DFT results

Task: estimate the r2SCAN+rVV10 result for the band of the bend of NH bonded to three Al (the 3rd highest in wavenumber of 3 such; 2 modes per cell) at the reacting site after the step N-H* + HfCl4 → N-HfCl3* + HCl on AlN(10-10), with one NH2 on each top Al and one H on each top N (0.9 nm² cell) (remark: not checked against measurements; noisy force constants; the product may have lower forms).
Answer: infrared band strength per cell for out-of-plane polarisation 6.6 km/mol

Q: What does rev-vdW-DF2 give for the band of the torsion of NH2 bonded to Mo (one mode per cell) at the reacting site after the step O-MoCl4* + NH3 → O-MoCl3(NH2)* + HCl (earlier: MoCl5 binds at O-H and loses Cl as HCl) on low-cristobalite SiO$_{2}$(101) (single-silanol coverage: 4.9 nm⁻²) (cell area 1.6 nm²) (remark: not checked against measurements; the product may have lower forms)?
A: The infrared band strength per cell for out-of-plane polarisation is 0.0 km/mol.

Task: estimate the GGA-PBEsol result for the band of the symmetric C-H stretch of CH3 bonded to Si (3 modes per cell) at the reacting site after the step O-H* + SiMe3(NMe2) → O-SiMe3* + HNMe2 on (2×1)-reconstructed Si(100) surface with each dimer capped by one OH and one H and all OH on the same side of the row (cell area 1.2 nm²) (remark: not checked against measurements; the product may have lower forms; rough, from few k-points).
Answer: IR intensity per cell summed over both in-plane directions 12 km/mol

Task: estimate the rev-vdW-DF2 result for the band of the N-C stretch of CH3 bonded to N (mixed with the C-C stretch of CH3 bonded to C; skeletal bend at Hf bonded to three N and O; the lower in wavenumber of 2 such; one mode per cell) at the reacting site after the step O-H* + Hf(NEtMe)4 → O-Hf(NEtMe)3* + HNEtMe on (2×1)-reconstructed Ge(100) surface with each dimer capped by one OH and one H and all OH on the same side of the row (cell area 1.3 nm²) (remark: not checked against measurements; the product may have lower forms).
Answer: infrared band strength per cell for out-of-plane polarisation 2.5 km/mol

Task: estimate the GGA-PBEsol result for the band of the antisymmetric N-H stretch of hydrogen-bonded NH2 bonded to two Si (one mode per cell) at the reacting site after the step N-MoCl4* + NH3 → N-MoCl3(NH2)* + HCl (earlier: MoCl5 binds at N-H and loses Cl as HCl; one surface proton had also moved) on β-Si$_{3}$N$_{4}$(0001) with surface densities of 6.0 nm⁻² for NH$_{2}$ and 6.0 nm⁻² for NH (cell area 1.5 nm²) (remark: not checked against measurements; the product may have lower forms).
Answer: infrared band strength per cell for out-of-plane polarisation 0.1 km/mol

Task: estimate the rev-vdW-DF2 result for the band of the antisymmetric Si-C stretch of CH3 bonded to Si (mixed with the rock of CH3 bonded to Si; 2 modes per cell) at the reacting site after the step O-H* + SiMe3(NMe2) → O-SiMe3* + HNMe2 on hydroxylated α-Al2O3(0001), with 15.3 bridging OH per nm² (1.4 nm² cell) (remark: not checked against measurements; the product may have lower forms).
Answer: infrared band strength per cell for out-of-plane polarisation 9.9 km/mol

Task: estimate the rev-vdW-DF2 result for the band of the O-H stretch of OH bonded to two Zr (6 modes per cell) on hydroxylated ($\bar{1}$11)-oriented monoclinic ZrO$_{2}$ surface with 4.5 × 10¹⁴ bridging OH/cm² (cell area 1.3 nm²) (remark: not checked against measurements).
Answer: infrared band strength per cell for out-of-plane polarisation 39 km/mol

Task: estimate the rev-vdW-DF2 result for the band of the bend of GeH bonded to Ge and two Si (2 modes per cell) at the reacting site before the step Si-H* + Hf(NMe2)4 → Si-Hf(NMe2)3* + HNMe2 on Si0.5Ge0.5(100)-(2×1), with one H on each dimer atom (1.2 nm² cell) (remark: not checked against measurements; one random arrangement of the alloy).
Answer: infrared band strength per cell for out-of-plane polarisation 0.5 km/mol